At the PBEsol+SOC level, LiCrBr4 [P2/m] shows a net magnetic moment of 0.50 μB per atom.
At the r2SCAN level, a Te-on-Se substitution in Cs2NbSeCl5 [I4mm] (site fraction 1/4) shows a lattice constant a of 7.474 Å, a lattice constant c of 10.49 Å, a mean distance from the doped site to its nearest neighbour of 2.557 Å and a change in volume per atom of 1.367 %.